DFT results

We ran PBE+D3(BJ) on Ga2SeS (space group P-6m2, hexagonal) and found that its calculated smallest direct gap is 1.034 eV. When ZrO2 (space group P42/nmc) (-1.2% biaxial strain in the (001) plane) is calculated with CHGNet 0.3.0 (machine-learned potential), the lowest optical phonon at the zone centre (negative if imaginary) is 61.64 cm⁻¹.